First-principles data

(112) orthorhombic Cr₂SnTeO₈ surface in No. 65, 4 O termination above Cr₂SnTe by r2SCAN+U => outward relaxation of surface O atoms relative to the slab center -0.01 Å
(001) tetragonal Ti₆CN₂ surface in No. 136, Ti₂N termination above Ti₂C by r²SCAN => outward relaxation of surface N atoms relative to the slab center -0.10 Å, outward relaxation of surface Ti atoms relative to the slab center -0.12 Å
In3AlSb4 in I-42m, (101) surface, ending in half a plane of In over Sb by r2SCAN+rVV10 => outward relaxation of surface In atoms relative to the slab center -0.86 Å
MnWO4 in P2/c, (110) surface, ending in O over O by r2SCAN+U => outward relaxation of surface O atoms relative to the slab center 0.10 Å
(110) cubic Ba₂IrPtZn₆ surface in No. 225, half a layer of Zn termination above Ba₂IrPtZn₂ by r²SCAN => outward relaxation of surface Zn atoms relative to the slab center -0.39 Å
(010) orthorhombic NiCu surface in No. 59, NiCu termination above NiCu by r²SCAN => outward relaxation of surface Ni atoms relative to the slab center -0.04 Å, outward relaxation of surface Cu atoms relative to the slab center 0.00 Å
(100) tetragonal W₂MnB₂ surface in No. 127, half a layer of Mn termination above B by r²SCAN => outward relaxation of surface Mn atoms relative to the slab center 0.14 Å
(101̄0) hexagonal CaIn₂P₂ surface in No. 194, In (out of InP) termination above P (out of InP) and Ca by r²SCAN => outward relaxation of surface In atoms relative to the slab center -0.54 Å
(101) tetragonal TbCo₂Si₂ surface in No. 139, half a layer of Tb termination above Co by r²SCAN => outward relaxation of surface Tb atoms relative to the slab center -0.20 Å
(001) Magnéli phase V₈O₁₅ surface, O termination above V₂O, O, O and O by r²SCAN => outward relaxation of surface O atoms relative to the slab center 0.18 Å
chalcopyrite CdGeP2 in I-42d, (110) surface, ending in P over CdGe by r²SCAN => outward relaxation of surface P atoms relative to the slab center 0.33 Å
(001) orthorhombic TaNb₂B₄ surface in No. 71, Nb termination above B by r²SCAN => outward relaxation of surface Nb atoms relative to the slab center -0.06 Å
(001) monoclinic La₃Ge₃Cl₂ surface in No. 12, Ge termination above Cl by r2SCAN+rVV10 => outward relaxation of surface Ge atoms relative to the slab center -0.10 Å
Cu2PtO5 in C2/c, (100) surface, ending in O over Cu by r²SCAN => outward relaxation of surface O atoms relative to the slab center -0.08 Å
Ca2CoWO6 in P21/c, (10-1) surface, ending in O over O by r2SCAN+U => outward relaxation of surface O atoms relative to the slab center -0.04 Å
Zr3ON in R-3, (0001) surface, ending in O over 3 Zr by r²SCAN => outward relaxation of surface O atoms relative to the slab center -0.32 Å
(001) monoclinic Ba₂Sb₃ surface in No. 14, half a layer of Ba termination above half a layer of Ba and Sb by r2SCAN+rVV10 => outward relaxation of surface Ba atoms relative to the slab center -0.30 Å
(101̄1) rhombohedral Ba₂TeSe surface in No. 166, half a layer of Te termination above Ba by r2SCAN+rVV10 => outward relaxation of surface Te atoms relative to the slab center 0.01 Å
Zn2(BO3)(OH) in P21, (10-1) surface, ending in OH over Zn by r²SCAN => outward relaxation of surface O atoms relative to the slab center -0.73 Å, outward relaxation of surface H atoms relative to the slab center 0.06 Å
(100) orthorhombic CaLa₂O₄ surface in No. 62, half a layer of Ca termination above O by r²SCAN => outward relaxation of surface Ca atoms relative to the slab center -0.23 Å
(010) orthorhombic Ti₂VO₄ surface in No. 43, 2 O termination above Ti₂V by r2SCAN+U => outward relaxation of surface O atoms relative to the slab center -0.06 Å
(100) orthorhombic Co₂Mn₃O₈ surface in No. 31, O termination above O (out of MnO), Mn (out of MnO) and Co₂MnO₄ by r2SCAN+U => outward relaxation of surface O atoms relative to the slab center -0.10 Å
Nb3As in P42/n, (110) surface, ending in Nb over Nb and Nb by r²SCAN => outward relaxation of surface Nb atoms relative to the slab center -0.41 Å
(001) orthorhombic Sr₅Rh₁₄B₁₀ surface in No. 69, half a layer of Rh termination above Sr by r²SCAN => outward relaxation of surface Rh atoms relative to the slab center -0.21 Å
(101) tetragonal GdMoO₄ surface in No. 141, Gd termination above 2 O by r2SCAN+U => outward relaxation of surface Gd atoms relative to the slab center -0.42 Å
HfOS in P213, (110) surface, ending in S over HfOS by r²SCAN => outward relaxation of surface S atoms relative to the slab center 0.06 Å
(001) tetragonal Mg₂Zn₃SeS₄ surface in No. 119, half a layer of Zn termination above S, Zn, S and Mg by r²SCAN => outward relaxation of surface Zn atoms relative to the slab center -1.06 Å
(1̄11) triclinic BiTe₂Br₄ surface in No. 2, Br termination above Br and Br by r2SCAN+rVV10 => outward relaxation of surface Br atoms relative to the slab center -0.09 Å
LiPrGe2 in Pnma, (001) surface, ending in Ge over Pr by r²SCAN => outward relaxation of surface Ge atoms relative to the slab center -0.04 Å
(111̄) monoclinic AgNi(CO₃)₂ surface in No. 15, O termination above O and Ag by r2SCAN+U => outward relaxation of surface O atoms relative to the slab center 0.41 Å
(110) tetragonal Ag₂MgSnS₄ surface in No. 82, half a layer of AgMg termination above S by r²SCAN => outward relaxation of surface Ag atoms relative to the slab center -0.74 Å, outward relaxation of surface Mg atoms relative to the slab center -1.45 Å
(101̄) monoclinic InSb₂S₄Cl surface in No. 12, SCl termination above Sb by r2SCAN+rVV10 => outward relaxation of surface Cl atoms relative to the slab center -0.10 Å, outward relaxation of surface S atoms relative to the slab center 0.00 Å